Simulation summary

Compound & Space group & Method & Result \\
\hline
Al4N5H3 & P3 & r²SCAN & theoretical density 2.68 g/cm³; energy above the convex hull of competing phases 35 meV per atom; cohesion energy 4.94 eV per atom \\
Fe13Al & P4/mmm & r²SCAN & magnetization M 2.41 μB per atom \\
KLa12Sn2VO24 & R3, #146 & HSE & calculated E_gap with SO coupling 1.81 eV \\
Ba2SrH4Cl2 & I4/mmm, #139 & HSE & calculated direct gap E_g^dir 4.18 eV; calculated E_gap with SO coupling 3.69 eV \\
MgNiHg4 & Cmmm, #65 & r²SCAN & theoretical density 12.05 g/cm³; energy above the convex hull of competing phases 118 meV per atom; cohesion energy 1.33 eV per atom; DOS at E_F 0.47 per eV per atom \\
Ta12As9S8 & R3m, #160 & r²SCAN & V/N 18.4 Å³ per atom \\
CsLaO2 & R-3m, #166 & r2SCAN+rVV10 & V/N 20.9 Å³ per atom \\
Pt3Pb2 & Pnma, #62 & r²SCAN & magnetization M 0.00 μB per atom \\
Co3IrPd4 & R-3m & r²SCAN & shear modulus G 82 GPa; Young's modulus (Y) 217 GPa \\
SnMoO4F2 & P-1 & HSE & calculated direct gap E_g^dir 4.26 eV; calculated E_gap with SO coupling 4.21 eV \\
(010)-oriented CaV4O8 surface & Cm, #8 & r2SCAN+U & adsorption energy for H2O bound to a cationic metal or metalloid centre -1.39 eV; adsorption energy for CO bound to a cationic metal or metalloid centre -0.73 eV; CO adsorption energy minus H2O adsorption energy on a metal/metalloid cation 0.66 eV \\
ScZrGe2 & P2/c, #13 & r2SCAN+rVV10 & shear modulus G 66 GPa; Young's modulus (Y) 165 GPa \\
MoB2O4 & I-42d, #122 & r2SCAN+U & theoretical density 4.28 g/cm³; energy above the convex hull of competing phases 82 meV per atom \\
Al8Cr7Se20 & R3m, #160 & r2SCAN+rVV10 & theoretical density 4.53 g/cm³; DOS at E_F 0.23 per eV per atom \\
LiYMgBN3 & P3m1, #156 & r²SCAN & optical dielectric constant calculated with r2SCAN 4.66 \\
Cu3O2(O2) & C2/c & r2SCAN+U+rVV10 & V/N 10.0 Å³ per atom \\